formula	symmetry	theory	result
orthorhombic Y₂SiP	Cmcm	DFT-r2SCAN	ε2 at 0.5 eV excluding the intraband (Drude) term 17; ε2 at 0.75 eV excluding the intraband (Drude) term 13; ε2 at 1 eV excluding the intraband (Drude) term 11; ε2 at 1.25 eV excluding the intraband (Drude) term 12; ε2 at 1.5 eV excluding the intraband (Drude) term 13; ε2 at 2 eV excluding the intraband (Drude) term 10
monoclinic intermetallic Pd₆Pt₂Bi	C2/m	DFT-r2SCAN	ε2 at 3 eV excluding the intraband (Drude) term 12; ε2 at 5 eV excluding the intraband (Drude) term 5.8
cubic magnesium ruthenium rhodium germanide (MgRuRhGe)	F4̄3m	DFT-r2SCAN	ε2 at 0.5 eV excluding the intraband (Drude) term 25; ε2 at 0.75 eV excluding the intraband (Drude) term 11; ε2 at 1 eV excluding the intraband (Drude) term 6.6; ε2 at 1.25 eV excluding the intraband (Drude) term 5.9; ε2 at 1.5 eV excluding the intraband (Drude) term 7.6; ε2 at 2 eV excluding the intraband (Drude) term 15
orthorhombic lanthanum copper oxide (La₃CuO)	Pnma	DFT-r2SCAN	ε2 at 3 eV excluding the intraband (Drude) term 5.0; ε2 at 5 eV excluding the intraband (Drude) term 5.0
orthorhombic intermetallic Mg₃Au₄Al₄	Immm	DFT-r2SCAN	ε2 at 0.5 eV excluding the intraband (Drude) term 86; ε2 at 0.75 eV excluding the intraband (Drude) term 64; ε2 at 1 eV excluding the intraband (Drude) term 54; ε2 at 1.25 eV excluding the intraband (Drude) term 41; ε2 at 1.5 eV excluding the intraband (Drude) term 27; ε2 at 2 eV excluding the intraband (Drude) term 17
La4Ni3Al16	P4/mmm	DFT-r2SCAN	ε2 at 3 eV excluding the intraband (Drude) term 18; ε2 at 5 eV excluding the intraband (Drude) term 7.2
tetragonal ordered Ba₀.₂₅Sr₀.₇₅Mg	P4/mmm	DFT-r2SCAN	ε2 at 0.5 eV excluding the intraband (Drude) term 70; ε2 at 0.75 eV excluding the intraband (Drude) term 28; ε2 at 1 eV excluding the intraband (Drude) term 13; ε2 at 1.25 eV excluding the intraband (Drude) term 8.9; ε2 at 1.5 eV excluding the intraband (Drude) term 9.2; ε2 at 2 eV excluding the intraband (Drude) term 13
tetragonal intermetallic Ca₂Pd₅Zn₂Bi	P4/mbm	DFT-r2SCAN	ε2 at 0.5 eV excluding the intraband (Drude) term 46; ε2 at 0.75 eV excluding the intraband (Drude) term 49; ε2 at 1 eV excluding the intraband (Drude) term 41; ε2 at 1.25 eV excluding the intraband (Drude) term 43; ε2 at 1.5 eV excluding the intraband (Drude) term 30; ε2 at 2 eV excluding the intraband (Drude) term 17